formula	symmetry	method	remark	lowest optical phonon at the zone centre (negative if imaginary) [cm⁻¹]
ZrTaN3	Pnma	DFT-PBEsol	-	73.77
Ag1 Cl3 Sn1	R-3	PET-MAD-S 1.6 (machine-learned potential)	-	40.39
Ru6 Sb1 Ti5	Immm	SevenNet-l3i5 (machine-learned potential)	-	86.88
Cr1 Mn1 Si1 V1	F-43m	PET-OMat-S (machine-learned potential)	-	254.4
Ag3 Pt2 Sc3	P-62m	SevenNet-l3i5 (machine-learned potential)	-	55.44
Cl1 F1 Rb1	I4/mmm	SevenNet-l3i5 (machine-learned potential)	-	46.38
As1 K1 Li2	R-3m	PET-OMat-S (machine-learned potential)	-	66.89
PdNiAuIn2	P3m1	MACE-MPA-0 (machine-learned potential)	-	39.63
SrLaAgIn	F-43m	SevenNet-l3i5 (machine-learned potential)	-	44.88
Ba2 Rh1	P-3m1	DFT-PBEsol	doubtful: two programs disagree under PBEsol	63.65
F8 Si1 Zn2	C2/m	PET-MAD-S 1.6 (machine-learned potential)	-	74.79
Ag2 Si1 Te3	Imm2	DFT-PBEsol	-	26.63
Ti4BiN2S	P-6m2	PET-OMAD-S (machine-learned potential)	-	66.52
Ag1 Ba1 Te3 V1	P2<sub>1</sub>/m	DFT-PBEsol	-	38.03
TaRh2Al	I4/mmm	DFT-PBEsol	-	138.0
ScRhCu2	I4/mmm	DFT (LDA)	-	158.0
Sn1 Zr2	I4/mmm	PET-MAD-S 1.6 (machine-learned potential)	-	149.5
Al4 Mg1 Sr1	P6/mmm	DFT-PBEsol	-	104.3
Cd1 Cs2 Ge1 Te4	I-42m	PET-MAD-S 1.6 (machine-learned potential)	-	34.86
La2FeCoCGe2	Cm	DFT-PBEsol	-	95.63
Ti2MoAu	P4/mmm	DFT-PBEsol	-	119.8
Co2 In3	P-3m1	PET-OMat-S (machine-learned potential)	-	107.0
Au1 Mg1 Pd1 Y1	F-43m	PET-OMAD-S (machine-learned potential)	-	66.06
C1 Ti1 V1	I4<sub>1</sub>md	PET-OMat-S (machine-learned potential)	-	200.0
Ti4VFe5	P4/mmm	DFT-PBEsol	-	75.34
Mo2 Pt1 Ti3	P4/mmm	DFT-PBEsol	-	69.51
ordered Cd<sub>0.6</sub>Hg<sub>0.4</sub>S	Imm2	PET-OMat-S (machine-learned potential)	-	27.00
Be1 Cd1 S1 Se1	P3m1	PET-OMAD-S (machine-learned potential)	-	75.51
At1 Co1 O6 Pb1	P312	DFT-PBEsol	-	74.64
K1 Na1 Rb1 Sb1	F-43m	PET-OMat-S (machine-learned potential)	-	59.27
Ga1 La1 Rh1	P4/nmm	PET-MAD-S 1.6 (machine-learned potential)	-	76.45
Cs2Cd2SPo2	C2/m	PET-MAD-S 1.6 (machine-learned potential)	-	30.31